Q: What does rev-vdW-DF2 give for the band of the bend of SiH bonded to three Si (2 modes per cell) at the reacting site after the step SbH3(g) → SbH2* + H* (at the two atoms of one dimer (bare Si and bare Si)) on clean Si(001)-2×1 (2.4 nm² cell) (remark: not checked against measurements; the product may have lower forms)?
A: The infrared intensity I⊥ (per cell, field perpendicular to the surface plane) is 0.5 km/mol.

Q: What does DFT (PBEsol) give for the band of the Si-O stretch of OH bonded to Si (mixed with the motion of the slab's own bonds; bend of OH bonded to Si; the higher in wavenumber of 2 such; 6 modes per cell) at the reacting site after the step O-H* + MoOCl4 → O-MoOCl3* + HCl on Q³ α-cristobalite SiO2(101) surface (4.9 SiOH nm⁻²) (slab model with a cell area of 1.6 nm²) (remark: not checked against measurements; the product may have lower forms)?
A: The infrared intensity I⊥ (per cell, field perpendicular to the surface plane) is 570 km/mol.